Computed values

We ran r2SCAN+rVV10 on rescaled rev-vdW-DF2 geometries on In-doped W(100) (one substitutional dopant, site 3.1 Å below the surface) (remark: the same calculation in rev-vdW-DF2 missed its lab check on pure metals) and found that its substitutional impurity formation energy (μ_In set by gaseous InH₃ minus 3/2 H₂, μ_W by bulk solid W) is -0.22 eV and its segregation energy E_seg with respect to the same type of site at a depth of 4.6 Å (negative if this site is favoured) is -0.36 eV. We ran RPBE on rescaled rev-vdW-DF2 geometries on Cu in place of one Ir atom in the top plane of the Ir(100) surface (remark: the same calculation in rev-vdW-DF2 missed its lab check on pure metals; the real surface reconstructs, unlike this one) and found that its substitutional energy of Cu at the Ir site (μ_Cu and μ_Ir from the pure solids) is -0.18 eV and its segregation energy E_seg with respect to the same type of site at a depth of 3.8 Å (negative if this site is favoured) is -0.64 eV. We ran BEEF-vdW on rescaled rev-vdW-DF2 geometries on one Ti atom filling a single Si vacancy 4.9 Å beneath the Ni/Si-terminated (111) facet of NiSi (b < a < c setting) (remark: the same calculation in rev-vdW-DF2 missed its lab check on pure metals) and found that its substitutional energy of Ti at the Si site (μ_Ti and μ_Si from the pure solids) is 0.47 eV. When one Sb atom filling a single Co vacancy 2.1 Å beneath the Al/Co-terminated (110) facet of CoAl is calculated with rev-vdW-DF2 (remark: this method missed its lab check on pure metals; metastable, as a structure with a displaced host atom lies over 1 eV lower), the incorporation energy of Sb in place of Co (Sb supplied by gaseous SbH₃ minus 3/2 H₂, removed atom added to the ferromagnetic Co crystal) is 1.62 eV and the segregation energy E_seg with respect to the same type of site at a depth of 4.1 Å (negative if this site is favoured) is -1.47 eV. We ran RPBE on rescaled rev-vdW-DF2 geometries on substitutional Ge at a top-layer Si site of the Si-terminated Mo₃Si(110) surface (remark: the same calculation in rev-vdW-DF2 missed its lab check on pure metals) and found that its substitutional energy of Ge at the Si site (μ_Ge and μ_Si from the pure solids) is 0.01 eV and its segregation energy E_seg with respect to the same type of site at a depth of 3.2 Å (negative if this site is favoured) is -0.70 eV. When one P atom filling a single Pt vacancy 4.0 Å beneath the Si-terminated (011) facet of PtSi (b < a < c setting) is calculated with RPBE on rescaled rev-vdW-DF2 geometries (remark: the same calculation in rev-vdW-DF2 missed its lab check on pure metals), the substitutional impurity formation energy (μ_P set by gaseous PH₃ minus 3/2 H₂, μ_Pt by bulk solid Pt) is 2.71 eV. We ran rev-vdW-DF2 on Cu_Si in NiSi₂(111) (Si termination, depth 4.6 Å) (remark: this method missed its lab check on pure metals) and found that its substitutional energy of Cu at the Si site (μ_Cu and μ_Si from the pure solids) is -0.24 eV. We ran rev-vdW-DF2 on Ti in place of one Ni atom 5.2 Å below the ferromagnetic Ni(100) surface (remark: this method missed its lab check on pure metals) and found that its Ti_Ni defect formation energy (μ_Ti from solid Ti, μ_Ni from ferromagnetic bulk Ni) is -1.58 eV. When Zr-doped Ru(0001) (one substitutional dopant, site 4.2 Å below the surface) is calculated with r2SCAN+rVV10 on rescaled rev-vdW-DF2 geometries (remark: the same calculation in rev-vdW-DF2 missed its lab check on pure metals), the substitutional energy of Zr at the Ru site (μ_Zr and μ_Ru from the pure solids) is -0.25 eV. We ran RPBE on rescaled rev-vdW-DF2 geometries on O-doped Cu(111) (one substitutional dopant, site 2.1 Å below the surface) (O shifts off the site during geometry optimization) (remark: the same calculation in rev-vdW-DF2 missed its lab check on pure metals) and found that its E_sub (O from H₂O(g) − H₂(g), Cu to Cu(s)) is 2.84 eV and its segregation energy E_seg with respect to the same type of site at a depth of 4.1 Å (negative if this site is favoured) is -0.05 eV. We ran r2SCAN+rVV10 on rescaled rev-vdW-DF2 geometries on Ge in place of one Nb atom 3.3 Å below the Si-terminated NbSi2(10-12) surface (remark: the same calculation in rev-vdW-DF2 missed its lab check on pure metals; metastable, as a structure with a displaced host atom lies lower) and found that its substitutional energy of Ge at the Nb site (μ_Ge and μ_Nb from the pure solids) is 4.34 eV and its segregation energy E_seg with respect to the same type of site at a depth of 4.1 Å (negative if this site is favoured) is -0.44 eV. We ran RPBE on rescaled rev-vdW-DF2 geometries on Mo-doped Rh(111) (one substitutional dopant, site 4.3 Å below the surface) (remark: the same calculation in rev-vdW-DF2 missed its lab check on pure metals) and found that its substitutional energy of Mo at the Rh site (μ_Mo and μ_Rh from the pure solids) is -0.98 eV.